First-principles data

| formula | system | method | remark | result |
|---|---|---|---|---|
| layer-ordered Sc-substituted GaN (layered hexagonal, no buckling allowed, 41.7 cation% Sc in total, all in alternate basal planes) | supercell of Ga<sub>28</sub>Sc<sub>20</sub>N<sub>48</sub>, σ<sub>ij</sub> = 0 for all components | r²SCAN+rVV10 | not checked against measurements | energy relative to the wurtzite phase 152.5 meV per formula unit |
| amorphous TiO<sub>2</sub> surface with an OH density of 4.1 nm⁻² | reaction [C2H5O]* + Ru(tmm)(CO)3 → [C2H5O]Ru(tmm)(CO)2* + CO (Ru(tmm)(CO)3 = tricarbonyl(trimethylenemethane)ruthenium) at a full inhibitor layer of ethanol (bound by EtOH + OH* → C2H5O* + H2O; 4.1 per nm²), less one molecule per cell,, 1.46 nm² slab cell, gas phase at 10 Pa | transition-state theory on rev-vdW-DF2//r²SCAN+rVV10 | not checked against measurements; an unconfirmed saddle; one patch of a glass that a learned potential made; with estimated vibrations | Arrhenius activation energy referenced to the adsorbed state at 250 °C 1.62 eV; lg(k/s⁻¹) for the reaction starting from the adsorbed state, 250 °C -3.1; log10(k<sub>rev</sub>/s⁻¹) at 250 °C 6.7; decadic logarithm of the reaction probability per incident molecule at 250 °C -16.7 |
| tetragonal (P42/nmc) HfO2 with Gd on 6.25% of the cation sites and compensating vacancies on 1.56% of the O sites | stress-free, one quasi-random Hf30Gd2O63 cell | PBEsol | the same calculation in r2SCAN+rVV10 missed its lab check | energy referenced to the polar Pca21 structure 36.6 meV per formula unit |
| L21 LuAu<sub>2</sub>In | geometry optimized at the r²SCAN level | HSE06 + Boltzmann transport with a constant relaxation time | the same calculation in r2SCAN missed its lab check on Hall coefficients for a constant mean free path; the mean Hall coefficient's sign depends on the scattering that is assumed | ordinary R<sub>H</sub> at 295 K (low-field limit, negative if electron-like) -0.089 ×10⁻¹⁰ m³/C |
| the gas-phase dissociative electron attachment e⁻ + SnCp2 → SnCp⁻ (rearranged) + Cp | - | ωB97M-V//ωB97X-D3(BJ) | not checked against measurements | thermochemical threshold E<sub>th</sub>(0 K) 1.92 eV |
| wurtzite ZnO | (V<sub>O</sub>–N<sub>O</sub>) defect complex, charge +2, spin 1/2, about Cs symmetry, nucleus: N with 4 Zn at 1.88 to 2.07 Å, part of the defect and with the most spin | HSE06 | - | nitrogen-14 hyperfine interaction tensor eigenvalue closest to zero -11.0 MHz; ¹⁴N A-tensor eigenvalue of intermediate magnitude -11.9 MHz; largest-magnitude principal value of the ¹⁴N hyperfine tensor 84.2 MHz; core-polarization correction to the ¹⁴N Fermi-contact hyperfine coupling -33.2 MHz |
| gas-phase ion-pair formation e⁻ + nPrCHO → CH2CH2CHO⁺ (much stretched) + CH3⁻ + e⁻ | parent molecule: butanal | B2GP-PLYP-D3(BJ)//ωB97X-D3(BJ) | not checked against measurements; DFT may falsely share the charge between the ion's pieces | thermochemical threshold E<sub>th</sub>(0 K) 11.79 eV |
| clean Ru(0001) | reaction C2H3O2* + NH3 → AcOH + NH2* at a full inhibitor layer of acetic acid (bound by AcOH → C2H3O2* + ½ H2; 7.6 per nm²), 1.57 nm² slab cell, gas phase at 10 Pa | transition-state theory on r²SCAN+rVV10 | this method missed its lab check on layers' densities and losses; includes a rearrangement of the surface | Arrhenius activation energy referenced to the adsorbed state at 250 °C 1.35 eV; log10(A / s⁻¹) for the reaction from the adsorbed state at 250 °C 13.9; lg(k/s⁻¹) for the reaction starting from the adsorbed state, 250 °C 0.8 |